Simulation summary

- Ru3Ta2(001) (No. 139), slab: large: r2SCAN E_ad of H using r²SCAN -0.55 eV